Formula & Symmetry & System & Functional & Remark & Result \\
\hline
clean TiN(100) & - & Al atom (in C4H10Al; bonded to 2 C, and to N and Ti of the surface) of the adsorbed product of the step AlEt3 → AlEt2* + Et*, adsorption density 0.86 nm⁻² & RPBE ΔSCF on r2SCAN+rVV10 geometries & its lab check passed, but had no case like this; its calibration, in a metal, may not carry over; the product may have lower forms & Al 2p3/2 core-level binding energy relative to E_F (calibrated against one experimental peak) 72.49 eV \\
monolayer MoTe2 with an adsorbed Ti_4 cluster & - & most stable configuration found, no reaction with the surface & DFT (PBEsol) & the same calculation in r2SCAN+rVV10 missed its lab check; rests on an intact structure that is metastable against reacting with the surface & cluster binding energy per atom vs. separated adatoms on the surface (positive = bound) 1.28 eV; adatom detachment energy (one atom, final state an isolated adatom) 1.18 eV; E_f/atom, referenced to the bulk metal 2.17 eV; average binding energy per atom of the supported cluster, free-atom reference (positive = bound) 3.65 eV; E_2 + E_2 − E_N (adsorbed clusters, N the total number of atoms) 2.85 eV \\
boundary diffusion of Cu in fcc Al along the Σ11 (113)[1-10] symmetric tilt boundary & - & - & r2SCAN meta-GGA & this method missed its lab check & energy difference between substitutional Cu and the most stable state of Cu there 0.00 eV; energy of the Cu–vacancy pair on the Al lattice sites above the Cu ground-state configuration there 0.65 eV; E(Cu interstitial or interstitialcy) − E(most stable Cu state there) 0.34 eV \\
gaseous GaMe2(nBu) & - & name: butyldimethylgallium & G0W0@ωB97X-D3(BJ)//ωB97X-D3(BJ) & not checked against measurements & IE of occupied level 8, numbered from the top with degenerate levels merged 13.9 eV; IE of occupied level 9, numbered from the top with degenerate levels merged 14.6 eV; IE of occupied level 10, numbered from the top with degenerate levels merged 15.8 eV; IE of occupied level 11, numbered from the top with degenerate levels merged 18.8 eV; IE of occupied level 12, numbered from the top with degenerate levels merged 20.8 eV; IE of occupied level 13, numbered from the top with degenerate levels merged 21.4 eV \\
4H-carborundum & - & Sc(Si)–As(Si) center, 4H polytype, charge +1, spin 1/2, on the hexagonal site of Si and the quasi-cubic site of Si, about Cs symmetry, nucleus: Si with 4 C at 1.87 to 1.89 Å, 4.5 Å from the atom with the most spin, mean of 2 alike & r2SCAN on HSE06 geometries & - & Voronoi spin population of the atom 0.011 electrons \\
bare β-Si3N4(0001) & - & band of the antisymmetric C-H stretch of CH3 bonded to N (the highest in wavenumber of 3 such; one mode per cell) at the reacting site after the step SiMe3(NMe2) → SiMe3* + NMe2*, 1.5 nm² cell & rev-vdW-DF2 & not checked against measurements; the product may have lower forms & absolute IR intensity A per cell (E-field perpendicular to the surface) 0.1 km/mol \\
SiO2 on Si(001) under 1.5% biaxial compression & - & Si atom (bonded to 3 Si at 2.35 to 2.51 Å; 2.0 Å from the defect's centre; 6.2 Å into the Si from the interface) at a Si vacancy (charge 0; 7.7 Å into the Si from the interface) in a stack & r2SCAN ΔSCF on HSE06 geometries & atoms' shifts narrowly missed their lab check; one small model of the interface; the frozen core made Si's shifts 12% too large in test molecules & ΔBE (Si 2p, same atom, with defect minus without) 0.09 eV \\
dissociation of adsorbed HCOOH into CHOH* and O* on Ru(0001) bearing 1.3 1,5-cyclooctadiene per nm² & - & 1.59 nm² cell, cod: 1,5-cyclooctadiene & optB88-vdW//rev-vdW-DF2 & the same calculation in rev-vdW-DF2 missed its lab check on clean surfaces' barriers; any barrier to entering the layer is left out & transition-state energy referenced to the vapor-phase reactant -0.06 eV \\
aluminium antimonide & F-43m & Sb recoil, single 14.3 eV recoil along [0.32 -0.48 1] in a 144-atom cell at 0 K, 4-fold Al coordination, launched 26° from the vector to a bonded neighbour, initial line of flight passing 1.2 Å from the Al atom 2.4 Å ahead & r2SCAN molecular dynamics & - & number of surviving Al vacancies 1; number of surviving Sb vacancies 0.00; number of displaced atoms remaining (interstitial, off-site or antisite) 1; number of replacement atoms (excluding antisites) 0.00; final PKA displacement 0.3 Å \\
amorphous indium-gallium oxide (2:1 In:Ga) & - & H atom (neighbours In at 1.78 Å (which has 4 O), In at 2.00 Å (4 O); nearest O at 2.22 and 2.64 Å) at interstitial H (charge -1; as H on metal; nearest metals In at 1.8 Å, In at 2.0 Å, Ga at 2.4 Å, Ga at 3.3 Å and Ga at 3.6 Å) & r2SCAN meta-GGA & such values missed their lab check, which had only other elements; a learned potential made the glass; usually not the lowest form at this charge & electric quadrupole coupling constant C_Q of the ²H nucleus 0.048 MHz; asymmetry parameter η of the electric field gradient tensor 0.80 \\
monoclinic zirconium(IV) oxide & - & Bi(Zr) center, net magnetization 0 μB (q = +1), 1 μB (q = 0) & DD-r2SCAN & one charge is never the lowest (negative U) & (+/0) charge transition level above the VBM 2.49 eV; (+/0) charge transition level below the CBM 3.52 eV \\
amorphous Ta2O5 bearing 4.7 OH groups per square nanometer & - & O atom (bonded to H and C, and to Ta of the surface) of intact adsorbed EtOH, adsorption density 0.79 nm⁻² & PBEsol ΔSCF on r2SCAN+rVV10 geometries & its lab check passed, but had no case like this; one small patch, and a learned potential made the glass; the surface is metastable, as it has a lower form & BE(O 1s) relative to E_vac of the surface prior to adsorption (single-line experimental calibration) 538.39 eV; O 1s relative binding energy (substrate line set to zero) 3.05 eV \\
low-cristobalite SiO2(101) carrying 4.9 single (Q³) SiOH groups per 100 Å² & - & reaction O-H* + SiCl4 + MeNH2 → O-SiCl3* + MeNH2·HCl (first ligand exchange), calculated in a cell of 1.63 square nanometers & HSE06-D3(BJ)//r2SCAN+rVV10 with a ωB97M-V cluster correction & not checked against measurements & co-adsorption energy of both molecules before reaction, negative if bound -1.38 eV; reaction energy from separated reactants to separated products -0.91 eV; reaction energy from isolated reactants to adsorbed products (before desorption) -2.60 eV; desorption energy of the gas-phase product 1.69 eV \\
cubic SrTiO3 (Pm-3m) doped with Sb on 3.7% of the Ti sites (6.2×10²⁰ cm⁻³) & - & without spin-orbit coupling, periodic arrangement of neutral dopant atoms, undoped bulk r2SCAN cell dimensions & TASK on r2SCAN geometries & the same calculation in HSE06 missed its lab check; forms that distort the whole host were lower & rigid-band electron optical effective mass of the undoped host at equal carrier density 0.748 mₑ; unscreened plasma frequency ħω_p (rigid-band model of the undoped host, same electron density) 1.07 eV \\
the reaction Co(iPr-amd)2* → Co(CH3CH(CH3)NC(CH3)NC(CH3)CH3)(iPr-amd)* + H* on Co/Si-terminated CoSi(100) precovered with 14.1 Si per nm² & - & 1.56 nm² cell, iPr-amd: N,N'-diisopropylacetamidinate & harmonic transition-state theory on RPBE//rev-vdW-DF2 & the surface itself rearranges; DFT didn't follow the whole path; may be too fast, as any rise to the separated fragments isn't counted; may be bound too weakly, as this method favours another spin; the reactant is unbound in this method, so this means little & log10 of the forward rate constant in s⁻¹ at 200 °C -8.9; log10 of the forward rate constant in s⁻¹ at 300 °C -5.4; log10 of the forward rate constant in s⁻¹ at 400 °C -3.0 \\
TS of the gas-phase oxygen-atom transfer IrCl(CO)2 + N2O → IrOCl(CO)2 + N2 & - & reaction path with spin multiplicity 1 & ωB97X-D3(BJ) & - & absolute value of the imaginary frequency 674 cm^-1; total Hirshfeld charge of the reactant 1 fragment -0.04 e \\